[r²SCAN] InSc3N4 (Cmmm), O_N (next to 2 In and 4 Sc), 1 in 16 (remark: doubtful: it includes the strain energy of another functional's geometry): substitution energy = -2.56 eV
[GGA-PBEsol] Sn2Zr2S4TeSe3, sheet (remark: doubtful): WF = 5.91 eV